{"formula": "amorphous Ga-Zn oxide (Ga:Zn = 2:1)", "case": "Ga atom (bonded to 4 O at 1.83 to 1.88 Å), defect-free, quenched sample 6", "xc": "r2SCAN meta-GGA", "remark": "such values missed their lab check; a learned potential made the glass", "⁷¹Ga quadrupolar coupling constant C_Q [MHz]": -21.1, "asymmetry parameter of the nuclear quadrupole interaction": 0.65}
{"formula": "a-In–Ga–Zn–O with cation ratio In:Ga:Zn = 1:4:1", "case": "Ga atom (bonded to 4 O and 1 H; to 5 O without the defect; 1.77 Å from the defect) at an O vacancy holding two H (charge 0; as two H on metals; the missing O was bonded to 1 In, 1 Ga and 1 Zn; nearest metals Zn at 2.1 Å, Ga at 2.2 Å, In at 2.6 Å, Ga at 2.8 Å and Zn at 3.1 Å)", "xc": "r2SCAN meta-GGA", "remark": "such values missed their lab check; a learned potential made the glass", "⁷¹Ga quadrupolar coupling constant C_Q [MHz]": 11.1, "asymmetry parameter of the nuclear quadrupole interaction": 0.72}